Simulation summary

Task: estimate the r2SCAN+U result for Sr₆Co₅O₁₅ (C2, #5).
Answer: fully spin-polarised energy range at the top of the valence band 0.01 eV and width of the fully spin-polarized energy window above the CBM 0.38 eV

Q: What does r2SCAN+rVV10 give for C12H8Br2CoN4 (Pnnm)?
A: The fully spin-polarised energy range at the top of the valence band is 0.11 eV and the width of the fully spin-polarized energy window above the CBM is 0.07 eV.

Task: estimate the r2SCAN+rVV10 result for RaPuS₃ (Pnma, #62).
Answer: fully spin-polarised energy range at the top of the valence band 0.43 eV and width of the fully spin-polarized energy window above the CBM 1.19 eV

Q: What does r2SCAN+rVV10 give for C₁₈H₂₆CuN₄O₄S₂ (P1̄, #2)?
A: The fully spin-polarised energy range at the top of the valence band is 0.25 eV and the width of the fully spin-polarized energy window above the CBM is 1.02 eV.

Q: What does r2SCAN+U give for ordered PuI₀.₅Cl₁.₅ (C2/m, #12)?
A: The fully spin-polarised energy range at the top of the valence band is 4.00 eV and the width of the fully spin-polarized energy window above the CBM is 0.87 eV.

Task: estimate the r2SCAN+U result for CeCr₃(BO₃)₄ (R32, #155).
Answer: fully spin-polarised energy range at the top of the valence band 2.26 eV and width of the fully spin-polarized energy window above the CBM 0.84 eV

Task: estimate the r2SCAN+rVV10 result for Rb₂Y₂PaS₆ (C2/m, #12).
Answer: fully spin-polarised energy range at the top of the valence band 2.33 eV and width of the fully spin-polarized energy window above the CBM 0.10 eV

Task: estimate the r2SCAN+U result for ordered spinel Li₂NiGe₃O₈.
Answer: fully spin-polarised energy range at the top of the valence band 0.76 eV and width of the fully spin-polarized energy window above the CBM 0.07 eV

Task: estimate the r2SCAN+rVV10 result for C₄H₁₂Cu₃N₂₀ (P1̄, #2).
Answer: fully spin-polarised energy range at the top of the valence band 0.01 eV and width of the fully spin-polarized energy window above the CBM 2.48 eV

Q: What does r2SCAN+U+rVV10 give for KSn2VF8 (P-1)?
A: The fully spin-polarised energy range at the top of the valence band is 0.49 eV and the width of the fully spin-polarized energy window above the CBM is 0.95 eV.

Q: What does r2SCAN+U give for BaMo₂(P₂O₇)₂ (C2/c, #15)?
A: The fully spin-polarised energy range at the top of the valence band is 0.33 eV and the width of the fully spin-polarized energy window above the CBM is 0.02 eV.

Q: What does r2SCAN+U give for Sr2LuCrO6 (C2/m)?
A: The fully spin-polarised energy range at the top of the valence band is 0.35 eV and the width of the fully spin-polarized energy window above the CBM is 0.96 eV.